Computed values

PBEsol gives a Ti vacancy in a stack of amorphous Ta2O5 between TiN(001) electrodes with 5.2 more O per nm² (in the interfacial atomic layer of the electrode at interface 1, 5 N and 1 O nearest neighbours, areal density 8.6×10¹³ cm⁻²) (remark: one site in one model; only its sign was checked against measurements) a change in n-type Schottky barrier height, ΔSBH_n (positive with rising EWF) of 0.02 eV.